| Formula | Symmetry | System | Method | Remark | Result | experiment |
|---|---|---|---|---|---|---|
| MoSi6TaW | I4mm | neutral vacancy on the silicon sublattice (next to 4 Mo, 5 Si and 1 W), 36-atom cell, from the pure elements | HSE06 | doubtful: it includes the strain energy of another functional's geometry | energy of formation 3.55 eV | - |
| Mo3W5 | Pmm2 | neutral vacancy on the molybdenum sublattice (next to 6 Mo and 2 W), 32-atom cell, W-rich | HSE06 | doubtful: it includes the strain energy of another functional's geometry | energy of formation 4.10 eV | - |
| AlNb6W | Pm-3 | substitutional gallium impurity at the aluminum site, 1 in 4 | OFR2 | - | ΔE_sub -0.07 eV | - |
| Mo8W | I4/mmm | (1 0 0) slab, 9.4 Å film | optPBE-vdW | - | electron work function 4.11 eV | - |
| NbMoN2 | P-31m | - | LDA | doubtful: it includes the strain energy of another functional's geometry | ΔH_mix relative to MoN (P63/mmc) and NbN (P63/mmc) -15.28 meV per atom | - |
| niobium monoxide | Pm-3m | - | rev-vdW-DF2 | - | theoretical band gap Eg 0.00 eV | band gap 0 eV (NaCl type, a metal, no gap) |
| AsRuSe | P21/c | (0 0 1) slab, 14.1 Å film | TASK | doubtful | electron work function 4.67 eV | - |
| AlPSiS | - | sheet | WC | doubtful | ionization potential 6.02 eV | - |
| GeIr2LaP | P4/nmm | (1 0 0) slab, 4.1 Å film | r2SCAN+SOC | - | surface energy per unit area 1.23 J/m^2 | - |
| PtSeTe | P3m1 | - | r2SCAN+rVV10 | - | DOS within ~0.4 eV of EF 0.337 states/eV per atom | - |
| As3Y5 | P63/mcm | substitutional strontium impurity at the yttrium site (15-fold site), 1 in 20 | r2SCAN | - | DOS within ~0.4 eV of EF 0.671 states/eV per atom | - |
| In4Al3Sb7 | Cm | Bi substituting for Sb (site 5 of 7), 1 in 21 | r2SCAN+SOC | doubtful: it includes the strain energy of another functional's geometry | ΔE_sub 0.49 eV | - |
| C3Hf2V2 | C2/m | - | PBEsol | - | theoretical band gap Eg 0.00 eV | - |
| Ge5SiTi3 | C2 | - | HISS | - | theoretical band gap Eg 0.00 eV | - |
| AlClHgS | P3m1 | substitutional silver impurity at the mercury site, 1 in 9 | HSE06+D3(BJ) | - | theoretical largest gap near EF 0.814 eV; theoretical energy gap between occupied and unoccupied states 0.000 eV | - |
| Ag2GeHgS2Te2 | C2 | - | rSCAN | doubtful: it includes the strain energy of another functional's geometry | ΔEf -0.20 eV atom⁻¹ | - |
| Ni4Sn2YZn | R-3m | - | GAM | - | DOS within ~0.2 eV of EF 0.600 states/eV per atom | - |
| AuFe4Ti | F-43m | neutral titanium-on-gold antisite, 24-atom cell | TASK | doubtful | DOS within ~0.4 eV of EF 0.632 states/eV per atom; spin polarization near the Fermi level -56.28 %; total magnetic moment per cell 31.99 μ_B; largest local magnetic moment (spin contribution) 2.574 μ_B | - |
| CFe2MnSc | P4/mmm | neutral vacancy on the carbon sublattice, 40-atom cell | PBEsol | - | DOS within ~0.4 eV of EF 1.113 states/eV per atom; total magnetic moment per cell 0.040 μ_B; largest local magnetic moment (spin contribution) 2.164 μ_B | - |
| MoPd3Pt3 | P63/m | (0001) slab, 9.0 Å film | optB88-vdW | - | theoretical band gap Eg 0.00 eV | - |
| Li2MnO6Te | R3 | substitutional vanadium impurity at the tellurium site, 1 in 4 | r2SCAN+rVV10 | - | theoretical largest gap near EF 1.514 eV; theoretical energy gap between occupied and unoccupied states 0.000 eV | - |
| LaLuSi8Y6 | Cm | - | rev-vdW-DF2 | - | theoretical band gap Eg 0.00 eV | - |
| Cr3VW2 | P4/mmm | (1 1 0) slab, 8.4 Å film | HSE06 | doubtful: it includes the strain energy of another functional's geometry | surface energy per unit area 3.68 J/m^2 | - |
| Cd4HgS2Te2Se | Cm | - | PET-OMAD-S (machine-learned potential) | - | ΔEf -0.43 eV atom⁻¹ | - |